First-principles data

Ga3TeSe2, sheet
functional: HSE06@PBE
E_vac − E_CBM: 3.5 eV

Zn2HgSe3 (space group Imm2)
functional: RPBE
calculated lowest direct band-gap energy E_dir: 0.543 eV

SnO2, sheet
functional: r2SCAN meta-GGA
ionization energy: 8.7 eV

BAlAsBi (11-20) (space group R3m), 5.9 Å thin film
functional: DFT (PBEsol)
γ_surf: 0.6 J m-2